Simulation summary

Calculations on LaPdGa3 in I-4m2 with DFT-LDA yield a DOS near EF (about ±0.2 eV) of 0.412 states/eV per atom. Calculations on TaNbVN3 in #156 (+1% uniaxial strain along [1-100]) with PET-OMAD-S (machine-learned potential) yield a mean atomic volume of 10.0 Å^3/atom.